First-principles data

GGA-PBE run on chalcopyrite CuInSe2 (I-42d, no. 122), +1% biaxial strain parallel to (110), zero out-of-plane strain finished: mean distance to the nearest neighbour = 2.516 Å, shortest distance from In to its first shell of neighbours = 2.670 Å, longest distance from In to its first shell of neighbours = 2.676 Å
LDA run on MnAl4 (Im-3m) finished: volume = 16.9 Å³ per atom
MACE-MPA-0 (machine-learned potential) run on La2PbSnO6 (P4/mmm, no. 123) finished: energy of formation = -1.99 eV per atom
MACE-MPA-0 (machine-learned potential) run on ordered GaAs0.2Sb0.8 (I-4m2, no. 119), -1% (110) biaxial strain finished: volume = 28.3 Å³ per atom
GGA-PBEsol run on TiSiC2 (P6_3mc, no. 186) (remark: doubtful) finished: hole mass (harmonic mean over directions) = 1.566 m_e
GGA-PBE run on CoAgAl2 (P4/mmm, no. 123), -3.6% biaxial strain parallel to (001), zero out-of-plane strain finished: density of states within about 0.2 eV of the Fermi level = 0.355 states/eV per atom, spin polarisation near the Fermi level = 20.56 %, largest spin moment on one atom = 0.429 μB
GGA-PBEsol run on MgPt (R-3m) finished: volume = 15.9 Å³ per atom
r²SCAN run on In3Mn2CoO9 (Cmc21) finished: net moment = 0.00 μB per atom